| crystal | space group | case | theory | remark | result |
|---|---|---|---|---|---|
| the reaction SiH4* + Cl* → SiH3* + HCl* on Ni/Si-terminated NiSi(111) | - | - | rev-vdW-DF2 | DFT didn't follow the whole path | Si-H distance in the transition state (breaking bond) 2.05 Å; H-Cl distance in the transition state (forming bond) 1.66 Å; magnitude of the transition state's imaginary frequency (rigid slab) 854 cm-1; net Bader charge on the adsorbate in the transition state -0.32 e; zero-point correction to the forward barrier -0.10 eV |
| gas-phase dissociation SiMe2(NHMe) → SiMe(NHMe) + CH3 | - | - | PBE0-D3(BJ)//ωB97X-D3(BJ) | not checked against measurements | bond dissociation energy at 0 K 2.14 eV |
| wurtzite GaN with Be on 8.33% of the cation sites and O on 8.33% of the anion sites | - | zero stress, one Ga44Be4N44O4 SQS supercell, coherent switching path through the planar layered-hexagonal structure | r²SCAN+rVV10 | this method missed its lab check; real films switch at far lower fields | intrinsic coercive field from the path's steepest slope (forward) 35.8 MV/cm; intrinsic coercive field from the path's steepest slope (backward) 36.1 MV/cm |
| P-doped Σ3 (111)[1-10] symmetric tilt grain boundary of fcc Cu | - | lowest-energy site, one solute atom per 0.66 nm² | r²SCAN | - | shortest P-Cu distance from the solute 2.52 Å; Bader charge of the P solute -0.57 e; Voronoi volume of the P solute 11.4 Å³ |
| monoclinic hafnia | - | (Al_Hf + N_O) complex, charge -1, spin 1/2, on the O site with 3 Hf at a mean 2.08 Å, about C1 symmetry, nucleus: O with 1 Al at 1.85 Å and 2 Hf at 2.02 to 2.12 Å, 2.73 Å from the atom with the most spin | r²SCAN on HSE06 geometries | this charge is never the stable one | quadrupole coupling eQVzz/h of ¹⁷O -0.82 MHz; net spin on the atom (in its Voronoi cell) 0.019 electrons |
| niobium | Im-3m | freestanding (100) thin film (t = 1.16 nm), thickness of 7 atomic planes | r²SCAN | - | relaxed interlayer spacing (layers 1 and 2 from the top) 1.447 Å; relaxed interlayer spacing (layers 2 and 3 from the top) 1.676 Å; relaxed interlayer spacing (layers 3 and 4 from the top) 1.668 Å |
| tBuOH adsorbed on bare C54-TiSi2(001) | - | coverage 0.64 per nm², intact | rev-vdW-DF2 | not checked against measurements; the thin slab distorts; the surface is metastable, as it has a lower form | adsorption energy (negative if bound) -1.20 eV |
| silicon-I | - | (Se_Si + N_i) complex, charge +1, Cs symmetry, local vibrational mode: the 3rd highest of 3, mostly of atoms other than the defect's N | PBEsol at r²SCAN's lattice | - | harmonic wavenumber (64-site cell, one k-point) 578 cm-1 |